1. ZnInGaO4 in R3m, platinum dopant on a gallium site, ordered model, charge 0, 1 unpaired electron, N_d = 1·10²⁰ cm⁻³, directional average: HSE06 (partly with r²SCAN force constants) + T-matrix and Boltzmann transport (remark: the same calculation in r2SCAN missed its lab check; leaves out scattering by the defect's spin or reorientation; the real, disordered material conducts heat much less well) κ_L (300 K, defect mass perturbation only) 20.7 W/m-K, phonon thermal conductivity at 300 K with defect-induced force-constant changes but no mass difference 20.0 W/m-K
2. clean InP(110) surface, surface P atom (bonded to 3 In, and to Ti of the adsorbate; 0.3 Å below the adsorbate-free surface's top heavy atom) beside the adsorbed product of the step TiCl4 → TiCl3* + Cl*, adsorbed at an areal density of 0.68/nm²: r²SCAN on r²SCAN+rVV10 geometries (remark: the product may have lower forms) ground-state partial charge on P from Bader analysis -1.00 e, Bader charge of P with the core hole (hole charge included) -0.98 e
3. zincblende GaAs in F-43m, vanadium dopant on a gallium site, charge -1, spin 3/2, about C3v symmetry, nucleus: Ga with 4 As at 2.44 to 2.47 Å, 3.98 Å from the atom with the most spin, mean of 6 alike: hybrid DFT (HSE06) (remark: the isotropic part lacks core polarization) gallium-69 hyperfine parameter along the principal axis of weakest coupling 27.2 MHz, gallium-69 hyperfine parameter along the principal axis of second-strongest coupling 27.2 MHz, gallium-69 hyperfine parameter along the principal axis of strongest coupling 29.6 MHz
4. amorphous Ga-Zn oxide (Ga:Zn = 1:1), Ga atom (neighbours O at 1.81, 1.82, 1.84 and 1.89 Å; nearest metal Zn at 3.03 Å), defect-free, quenched sample 8: HSE06 ΔSCF on r²SCAN geometries (remark: not checked against measurements; a learned potential made the glass) ΔBE(Ga 2p) relative to the Ga mean in the defect-free film 0.34 eV
5. substitutional N on an O site with added H near the amorphous Al2O3/amorphous InGa3Zn2O8 interface, z = 0.2 Å into amorphous InGa3Zn2O8, with z = 0 at interface 1: DFT (r2SCAN) (remark: one site in one model; a nearby site is lower; a lower state of another sort isn't counted; includes a wider rearrangement of the stack; an unsure charge correction; the passivant doesn't stay bonded at the defect; its depth differs with its charge; not checked against measurements) hydrogen binding energy (positive when bound, relative to the free atom) for E_F at the top of the valence band of amorphous InGa3Zn2O8 4.80 eV
6. rutile TiO2 in P42/mnm, Ga on Ti's site next to a vacancy of O, charge +2, spin 1/2, about C1 symmetry, nucleus: O with 2 Ti at 1.91 to 2.00 Å and 1 Ga at 1.96 Å, 2.67 Å from the atom with the most spin: PBEsol on HSE06 geometries isotropic ¹⁷O HFCC -1.10 MHz, axial component of the ¹⁷O hyperfine tensor, (A∥ − A_iso)/2 -5.50 MHz, ¹⁷O quadrupolar coupling constant C_Q -2.80 MHz, local spin population from Voronoi analysis 0.033 electrons
7. RuAl in Pm-3m, in tension along [210], other stresses relaxed: DFT (r2SCAN) (remark: not checked against measurements; approximate; only a few wavevectors were tested) Cauchy stress at the first lattice instability (soft-phonon type) 29.7 GPa, nominal tensile strain at the onset of instability 16.6 %
8. 4H-SiC(11-20) with 1.9 Cl per nm² adsorbed onto the initially bare surface, lateral cell area of 1.07 nm²: r²SCAN+rVV10 (remark: this method missed its lab check on level shifts) valence-band maximum (VBM) of the upper half-slab on the absolute vacuum scale -5.89 eV, conduction band minimum of the slab's upper half relative to vacuum -5.03 eV
9. vacant oxygen site near the boundary between the Al2O3 overlayer and indium-terminated InP(001), 5.8 Å into the amorphous Al2O3 from interface 2, the lower cation-terminated (001) face of InP against Al2O3, at a site bonded to 3 Al: TASK (remark: one site in one model; shallow levels aren't counted; a nearby site is lower; a lower state of another sort isn't counted; a lower structure may be missing) stable charge state q at E_F = E_V (InP) 2 e, equilibrium charge state with E_F at the conduction band edge of InP 0.00 e
10. bare Ir(111), band of the C-C stretch of CH bonded to two C and Ru (the higher in wavenumber of 2 such; 2 modes per cell) at the reacting site after the step RuCp2 → Ru(C5H5)* + C5H5*, 1.0 nm² cell: rev-vdW-DF2 (remark: not checked against measurements; the product may have lower forms) surface-normal component of the infrared intensity per cell 0.3 km/mol
11. the reactant complex of the gas-phase protolysis WBr2F3 + HF → WBrF4 + HBr, doublet: r²SCAN-D4//ωB97X-D3(BJ) (remark: not checked against measurements; strong spin-orbit coupling is left out) ΔH_298 with respect to the isolated reactants -49.1 kJ/mol
12. single quintuple layer of In2Se2Te in the α-In2Se3 type with Se-In-Te-In-Se atomic sheets from the bottom, in a form with sixfold metals and the middle anion off-centre, on its own relaxed lattice: DFT (r2SCAN) (remark: not checked against measurements) energy relative to the polar form -24.54 meV per 5-atom cell